DFT results

Task: estimate the PET-OMat-S (machine-learned potential) result for PdFePt2Ni4 [Pmmm].
Answer: lowest zone-center optical phonon frequency (negative if imaginary) 93.90 1/cm